First-principles data

- WMoNiB₂(011) slab (Imm2), terminated by half a layer of Ni over WB and, on the other side, terminated by half a layer of Ni over MoB: r²SCAN γ_avg 3.57 J/m^2, half the trace of the mean surface stress tensor (tensile positive) 4.1 N/m